| formula | symmetry | method | result |
|---|---|---|---|
| MoTi3C3 | Cmcm | r2SCAN | mean Bader basin volume (Ti) 8.4 Å³; mean Bader basin volume (Mo) 17.4 Å³; mean Bader basin volume (C) 12.0 Å³ |
| NiCa2AtO6 | P2_1/c | r2SCAN+U | mean Bader basin volume (Ca) 11.6 Å³; mean Bader basin volume (Ni) 8.7 Å³; mean Bader basin volume (At) 12.8 Å³; mean Bader basin volume (O) 13.4 Å³ |
| In21Pd10Sm4 | C2/m | r2SCAN | mean Bader basin volume (Sm) 20.1 Å³; mean Bader basin volume (Pd) 21.3 Å³; mean Bader basin volume (In) 21.3 Å³ |
| Zn4Cu5V | P4/mmm | r2SCAN | mean Bader basin volume (V) 11.4 Å³; mean Bader basin volume (Cu) 13.1 Å³; mean Bader basin volume (Zn) 12.2 Å³ |
| BeW2B | Amm2 | r2SCAN | mean Bader basin volume (W) 15.1 Å³; mean Bader basin volume (Be) 2.0 Å³; mean Bader basin volume (B) 10.9 Å³ |
| AuPtSr3 | Cmmm | r2SCAN | mean Bader basin volume (Sr) 23.8 Å³; mean Bader basin volume (Pt) 46.9 Å³; mean Bader basin volume (Au) 52.0 Å³ |
| VCaKCl6 | P-31c | r2SCAN+U+rVV10 | mean Bader basin volume (K) 21.3 Å³; mean Bader basin volume (Ca) 13.2 Å³; mean Bader basin volume (V) 9.4 Å³; mean Bader basin volume (Cl) 33.8 Å³ |
| Ag5AuZn6 | Immm | r2SCAN | mean Bader basin volume (Ag) 17.7 Å³; mean Bader basin volume (Au) 20.8 Å³; mean Bader basin volume (Zn) 12.8 Å³ |
| Y3Ga4Si2 | C2/m | r2SCAN | mean Bader basin volume (Y) 16.5 Å³; mean Bader basin volume (Ga) 21.0 Å³; mean Bader basin volume (Si) 23.1 Å³ |
| C10H11N3O | Cc | r2SCAN+rVV10 | mean Bader basin volume (C) 10.3 Å³; mean Bader basin volume (H) 5.9 Å³; mean Bader basin volume (O) 17.2 Å³; mean Bader basin volume (N) 13.6 Å³ |
| Zn3NiBa | Cmcm | r2SCAN | mean Bader basin volume (Ba) 25.6 Å³; mean Bader basin volume (Ni) 15.6 Å³; mean Bader basin volume (Zn) 18.9 Å³ |
| PdY6Te5 | C2/m | r2SCAN+rVV10 | mean Bader basin volume (Pd) 37.5 Å³; mean Bader basin volume (Y) 17.0 Å³; mean Bader basin volume (Te) 40.9 Å³ |
| IrAg3Cl8 | C222 | r2SCAN+rVV10 | mean Bader basin volume (Ag) 17.8 Å³; mean Bader basin volume (Ir) 14.2 Å³; mean Bader basin volume (Cl) 26.8 Å³ |
| Sn3Ga3Nb10 | Fmm2 | r2SCAN | mean Bader basin volume (Nb) 16.9 Å³; mean Bader basin volume (Ga) 17.0 Å³; mean Bader basin volume (Sn) 22.7 Å³ |
| AgRuLa2C | P4/mmm | r2SCAN | mean Bader basin volume (La) 22.6 Å³; mean Bader basin volume (Ru) 24.5 Å³; mean Bader basin volume (Ag) 29.4 Å³; mean Bader basin volume (C) 12.8 Å³ |
| AgRbS4 | P2_12_12_1 | r2SCAN+rVV10 | mean Bader basin volume (Rb) 27.1 Å³; mean Bader basin volume (Ag) 21.1 Å³; mean Bader basin volume (S) 25.7 Å³ |
| MnSr6N5 | P6_3/mcm | r2SCAN | mean Bader basin volume (Sr) 19.8 Å³; mean Bader basin volume (Mn) 20.4 Å³; mean Bader basin volume (N) 21.6 Å³ |
| Ni3Co8 | C2/m | r2SCAN | mean Bader basin volume (Co) 10.6 Å³; mean Bader basin volume (Ni) 10.9 Å³ |
| Cr2MnK3Se6 | C2/m | r2SCAN | mean Bader basin volume (K) 20.9 Å³; mean Bader basin volume (Mn) 11.8 Å³; mean Bader basin volume (Cr) 11.2 Å³; mean Bader basin volume (Se) 31.6 Å³ |
| Tb3Co11B4 | P6/mmm | r2SCAN | mean Bader basin volume (Tb) 15.0 Å³; mean Bader basin volume (Co) 12.2 Å³; mean Bader basin volume (B) 8.3 Å³ |
| AlCu2Ba2 | Immm | r2SCAN | mean Bader basin volume (Ba) 30.9 Å³; mean Bader basin volume (Cu) 28.0 Å³; mean Bader basin volume (Al) 23.6 Å³ |
| Eu2LiSi3 | C2/m | r2SCAN | mean Bader basin volume (Li) 3.7 Å³; mean Bader basin volume (Eu) 21.0 Å³; mean Bader basin volume (Si) 28.1 Å³ |
| Ti5MnIr6 | P2/m | r2SCAN | mean Bader basin volume (Ti) 8.8 Å³; mean Bader basin volume (Mn) 10.4 Å³; mean Bader basin volume (Ir) 20.4 Å³ |
| Au2CuSr8 | C2/m | r2SCAN | mean Bader basin volume (Sr) 34.6 Å³; mean Bader basin volume (Cu) 63.5 Å³; mean Bader basin volume (Au) 64.3 Å³ |
| Al6CuNi5 | Cmmm | r2SCAN | mean Bader basin volume (Ni) 18.0 Å³; mean Bader basin volume (Cu) 16.8 Å³; mean Bader basin volume (Al) 6.0 Å³ |
| AgSbSe2 | C2/c | r2SCAN | mean Bader basin volume (Ag) 20.7 Å³; mean Bader basin volume (Sb) 23.5 Å³; mean Bader basin volume (Se) 27.5 Å³ |
| Ag6Pd6Ca | Immm | r2SCAN | mean Bader basin volume (Ca) 14.2 Å³; mean Bader basin volume (Pd) 17.6 Å³; mean Bader basin volume (Ag) 18.0 Å³ |
| La2Rh2Ga | C2/c | r2SCAN | mean Bader basin volume (La) 22.3 Å³; mean Bader basin volume (Rh) 22.9 Å³; mean Bader basin volume (Ga) 19.8 Å³ |
| Na2Zn2Si2O7 | Ama2 | r2SCAN | mean Bader basin volume (Na) 8.6 Å³; mean Bader basin volume (Zn) 11.2 Å³; mean Bader basin volume (Si) 2.8 Å³; mean Bader basin volume (O) 16.4 Å³ |
| InTe | R-3m | r2SCAN+rVV10 | mean Bader basin volume (In) 27.5 Å³; mean Bader basin volume (Te) 44.3 Å³ |
| Ga2ZnPtSc4 | R-3m | r2SCAN | mean Bader basin volume (Sc) 11.5 Å³; mean Bader basin volume (Pt) 29.4 Å³; mean Bader basin volume (Zn) 22.3 Å³; mean Bader basin volume (Ga) 24.6 Å³ |
| Au3CuMg4 | R-3m | r2SCAN | mean Bader basin volume (Mg) 5.7 Å³; mean Bader basin volume (Cu) 21.1 Å³; mean Bader basin volume (Au) 30.6 Å³ |